{"compound": "RbCuCl4", "space_group": "C2/c, No. 15", "method": "r²SCAN+rVV10", "hole mass (along b) [m_e]": 6.0, "hole mass (at 2° from a) [m_e]": 10, "hole mass (at 2° from the normal to the ab plane) [m_e]": 17}
{"compound": "Rb3PuSb2Te6", "space_group": "C2/m, No. 12", "method": "r²SCAN+rVV10", "hole mass (along a) [m_e]": 1.4, "hole mass (along b) [m_e]": 39}
{"compound": "C12H22Cl2CoN2O12", "space_group": "P-1, No. 2", "method": "r²SCAN+U+rVV10", "hole mass (at 15° from c) [m_e]": 27, "hole mass (at 9° from b) [m_e]": 48}
{"compound": "CaAg2F8", "space_group": "I422", "method": "r2SCAN meta-GGA", "hole mass (in the ab plane) [m_e]": 2.7, "hole mass (along c) [m_e]": 8.2}
{"compound": "FrTlS", "space_group": "Pnma, No. 62", "method": "r²SCAN+rVV10", "hole mass (along c) [m_e]": 1.9, "hole mass (along b) [m_e]": 3.2, "hole mass (along a) [m_e]": 5.4}
{"compound": "SrIn2PaCl8", "space_group": "Pmmm, No. 47", "method": "r²SCAN+rVV10", "hole mass (along a) [m_e]": 15}
{"compound": "PbCeWO6", "space_group": "P-31c, No. 163", "method": "r2SCAN meta-GGA", "hole mass (in the ab plane) [m_e]": 0.78, "hole mass (along c) [m_e]": 0.71}
{"compound": "sillimanite (Al2SiO5)", "space_group": "Pnma", "method": "r2SCAN meta-GGA", "hole mass (along c) [m_e]": 2.5, "hole mass (along a) [m_e]": 4.0, "hole mass (along b) [m_e]": 4.8}
{"compound": "FeAsO4", "space_group": "Pmn21, No. 31", "method": "r²SCAN+U", "hole mass (along a) [m_e]": 1.2, "hole mass (along b) [m_e]": 6.6, "hole mass (along c) [m_e]": 9.8}
{"compound": "AgMg2AlS4", "space_group": "I-42m, No. 121", "method": "r2SCAN meta-GGA", "hole mass (in the ab plane) [m_e]": 1.9, "hole mass (along c) [m_e]": 5.5}
{"compound": "Bi3O2(AsO4)2", "space_group": "P-1, No. 2", "method": "r2SCAN meta-GGA", "hole mass (at 6° from [111]) [m_e]": 1.6, "hole mass (at 20° from a) [m_e]": 3.6, "hole mass (at 18° from [01−1]) [m_e]": 14}
{"compound": "HfGeSe3", "space_group": "Pnma, No. 62", "method": "r²SCAN+rVV10", "hole mass (along b) [m_e]": 0.69, "hole mass (along a) [m_e]": 2.2, "hole mass (along c) [m_e]": 5.4}